Simulation summary

* zincite (ZnO), substitutional Ag on the Zn site (Ag$_{\mathrm{Zn}}$), charge +1, spin 1, about Cs symmetry, nucleus: Zn with 4 O at 1.95 to 2.02 Å, 3.42 Å from the atom with the most spin, mean of 3 alike: r²SCAN on HSE06 geometries zinc-67 nuclear quadrupole coupling constant (NQCC) 10.1 MHz, net unpaired spin inside the atomic Voronoi polyhedron 0.007 electrons